- Ni(111) with an adatom, reaction Ni(CH3COO)* → Ni(CH3COO)(g) at the added Ni atom (originally bonded to 3 Ni), 1.30 nm² cell: rev-vdW-DF2//r2SCAN+rVV10 (remark: not checked against measurements) desorption energy (E_des) of the etch product 3.48 eV
- a free-standing (001) film of 6 cation layers cut from polar orthorhombic (Pca21) HfO2, polar axis c, with 4 H2O taken up on each face per 26 Å² cell, faces named by its polarization as cut: HSE06 on r2SCAN+rVV10 geometries (remark: not checked against measurements; the film left that phase as it relaxed, and what it became depends on the search; some molecules are loosely bound and turn easily; sensitive to the arrangement of H) vacuum level of the positively polarized surface relative to the negatively polarized surface -1.57 eV